According to GGA-PBEsol, a sheet of CdGeBr4Cl2 (remark: doubtful: the cell and its end members may not have kept one structure) has a mixing enthalpy ΔH_mix with respect to CdGeBr6 and CdGeCl6 in the same 2D structure of 2.013 meV per atom. According to optB88-vdW, a 2D sheet of CdGeBrCl5 (remark: doubtful: it includes the strain energy of another functional's geometry) has a mixing enthalpy ΔH_mix with respect to CdGeBr6 and CdGeCl6 in the same 2D structure of 0.784 meV per atom.